Formula & System & Method & Remark & Result \\
\hline
N substituting for O, with H added, near the a-Al$_2$O$_3$/a-In$_3$GaZn$_2$O$_8$ interface & 6.9 Å into the amorphous In3GaZn2O8 from interface 1 & TASK & one site in one model; a metastable level in HSE06; the glass itself may hold the carrier; includes a wider rearrangement of the stack; the same calculation in HSE06 missed its lab check & transition level above valence band of amorphous In3GaZn2O8 (+4/+3) 0.71 eV \\
Ga on Hf's site near the interface of amorphous HfO2 on amorphous In3GaZn2O8 & 5.8 Å into the amorphous HfO2 from interface 1, at a site bonded to 6 O & TASK & one site in one model; one charge is only metastable; the same calculation in HSE06 missed its lab check & transition level above valence band of amorphous In3GaZn2O8 (0/-1) -0.43 eV \\